Calculated properties

Crystal	Space group	System	Theory	Remark	Result
Ti2Co	-	(001) film, approximately 10 Å thick, {100} in cubic notation	DFT (r2SCAN)	-	density of states within about 0.2 eV of the Fermi level 1.235 states/eV per atom; spin polarisation near the Fermi level 61.34 %; largest spin moment on one atom 1.070 μB
BaLa2S4	I-42d	K substituting for Ba, 1 in 4	DFT (r2SCAN)	-	lattice constant a 8.931 Å; lattice constant c 8.961 Å; mean distance from the doped site to its 8 nearest neighbours 3.197 Å; change in volume per atom -0.770 %
tetragonal ordered CdSe0.6Te0.4(100) slab	I-4m2	6.6 Å thick film	DFT-LDA	-	electron affinity 4.31 eV
hexagonal Y6PdBi2(10-10) slab	P-62m	7.2 Å thick film	hybrid DFT (HSE06)	-	density of states within about 0.2 eV of the Fermi level 0.791 states/eV per atom
monoclinic Rb2Li2ZrTe4	C2	neutral vacancy on the Li sublattice (VLi) (site 2 of 2), relative to the pure elements, supercell of 36 atoms	r2SCAN+D3(BJ)	doubtful: it includes the strain energy of another functional's geometry	defect formation energy 2.83 eV
tetragonal Nb5Se4(101) slab	I4/m	9.7 Å thick film	HSEsol	-	work function 3.85 eV
NaBC	P63/mmc	Sr substituting for Na, 4.17% Sr	mTASK	-	computed widest gap near the Fermi level 1.159 eV; computed gap between filled and empty levels 0.000 eV
Sr2BiF2	I4/mmm	neutral Sr vacancy, 25-atom cell, from the pure elements	MACE-MPA-0 (machine-learned potential)	-	defect formation energy 2.94 eV
monoclinic wolframite-type copper(II) tungstate(010) slab	P2/c	16.6 Å thick film	hybrid DFT (HSE06)	not the ground state; doubtful: two programs disagree under PBEsol	surface energy 0.87 J/m2
trigonal ScPd2In2	P-3m1	-	DFT (PBEsol)	-	volume 19.4 Å³/atom
In2GaAs2Sb	I-4m2	(100) surface, 8.6 Å film	MACE-MPA-0 (machine-learned potential)	-	surface energy 0.42 J/m2
Cd5Hg3S4Se4	R3m	Cl substituting for Se (site 2 of 4), 1 in 12	hybrid DFT (HSE06)	-	computed widest gap near the Fermi level 0.554 eV; computed gap between filled and empty levels 0.000 eV
orthorhombic Ag2BiO3	Pnn2	-	hybrid DFT (HSE06)	doubtful: it includes the strain energy of another functional's geometry	energy of formation -0.48 eV/atom
PbZnTe2	P3m1	sheet, 1 layer	HSE06+D3	-	mean distance to the nearest neighbour 2.777 Å; height between the outermost atoms 5.187 Å; lattice constant a 4.339 Å
K4AuCuAsP	Cm	-	MACE-MPA-0 (machine-learned potential)	-	bulk modulus 21 GPa
monoclinic ordered NbW2.5Mo2.5	C2/m	neutral vacancy on the W sublattice (VW) (next to 6 Mo and 2 W), periodic cell with 36 atoms	DFT (r2SCAN)	-	density of states within about 0.4 eV of the Fermi level 0.544 states/eV per atom
KLi2Sb	-	(010) film, about 14 Å thick (on the ordered crystal's own axes), with In for the outermost Li	TM	-	electron affinity 3.44 eV
orthorhombic La5In3O	Fmmm	Ge dopant on an In site (GeIn) (9-fold site), sublattice concentration 1/12	DFT (PBEsol)	doubtful: the average over energy may be far from the value at the Fermi level itself, and can even change the other way	density of states within about 0.4 eV of the Fermi level 1.028 states/eV per atom
tetragonal MgZnCdHgTe4	I-4	-	SCAN+rVV10	-	volume 32.2 Å³/atom
orthorhombic Cu2PdSn	Pmn21	neutral Pd-on-Sn antisite defect (PdSn), periodic cell with 32 atoms	DFT (PBEsol)	-	density of states within about 0.4 eV of the Fermi level 0.375 states/eV per atom
Pd2Ga2Al	-	(10-10) film, around 11 Å in thickness, indices relative to the ordered structure's axes, outermost Ga exchanged for Zn	DFT (r2SCAN)	-	density of states within about 0.2 eV of the Fermi level 0.401 states/eV per atom
hexagonal TiRhAs(10-10) slab	P-62m	16.7 Å thick film	hybrid DFT (HSE06)	-	work function 3.87 eV
Fe2Pd6Au	Fmmm	-	DFT (PBEsol)	-	lowest optical phonon at the zone centre (negative if imaginary) 96.48 cm⁻¹
V3Rh5	Amm2	neutral Rh vacancy (site 2 of 3), 32-atom cell	hybrid DFT (HSE06)	-	spin polarisation near the Fermi level 15.88 %; largest spin moment on one atom 2.069 μB
orthorhombic Hf4O	Fdd2	-	hybrid DFT (HSE06)	-	computed band gap 0.00 eV
tetragonal AgCuTl2Cl6(100) slab	I4/mmm	13.7 Å thick film	DFT (PBEsol)	-	density of states within about 0.2 eV of the Fermi level 0.232 states/eV per atom
wolframite-type nickel(II) molybdate	P2/c	Cu dopant on a Ni site (CuNi), sublattice concentration 1/4	DFT-LDA	not the ground state	net spin moment of the cell 5 μB; largest spin moment on one atom 1.369 μB
trigonal WMo2AlN4	P3m1	neutral vacancy on the Mo sublattice (VMo) (site 1 of 2), relative to the pure elements, supercell of 32 atoms	hybrid DFT (HSE06)	doubtful: it includes the strain energy of another functional's geometry	defect formation energy 0.60 eV
monoclinic SnGe7Se3Te5	Pm	P dopant on a Te site (PTe) (site 2 of 5), sublattice concentration 1/10	r2SCAN+rVV10	doubtful: it includes the strain energy of another functional's geometry	substitution energy 0.49 eV
orthorhombic Sr2CaGa2Ge2(010) slab	Immm	9.2 Å thick film	hybrid DFT (HSE06)	-	work function 3.33 eV
orthorhombic Cu2In(001) slab	Cmcm	10.7 Å thick film	BEEF-vdW	doubtful	work function 4.60 eV
Rb2PdN2O4Cl2	Cmce	neutral Cu interstitial, 44-atom cell	RS-DDH	-	computed gap between filled and empty levels 2.166 eV; net spin moment of the cell 1 μB; largest spin moment on one atom 0.313 μB